First-principles data

At the PBEsol ΔSCF on r2SCAN geometries level, Sc on Hf's site next to Ti on Hf's site in HfZrO4 [Pc] (polar orthorhombic phase, Hf and Zr in alternate (001) planes, charge -1, atom: Sc with 7 O at 2.05 to 2.34 Å, part of the defect) (remark: such values missed their lab check, which had only other elements) shows a ΔE_B(Sc 2p) relative to Sc_Hf (q = -1) of 0.07 eV.
At the HSE06 ΔSCF on r2SCAN geometries level, B on Mg's site next to Sc on Mg's site in MgO [Fm-3m] (charge 0, atom: Sc with 6 O at 2.02 to 2.48 Å, part of the defect) (remark: such values missed their lab check, which had only other elements) shows a ΔE_B(Sc 2p) relative to Sc_Mg (q = +1) of -2.15 eV.
At the r2SCAN ΔSCF level, the Sc(Ga)-O(N) complex in wurtzite gallium(III) nitride (charge +1, atom: Sc with 3 N at 2.04 to 2.06 Å and 1 O at 2.08 Å, part of the defect) (remark: such values missed their lab check, which had only other elements) shows a ΔE_B(Sc 2p) relative to Sc_Ga (q = 0) of 0.90 eV, an initial-state Sc 2p binding-energy shift with respect to the Sc_Ga defect with charge 0 of 0.91 eV and a final-state component of the Sc 2p CLS (vs. Sc_Ga with q = 0) of -0.01 eV.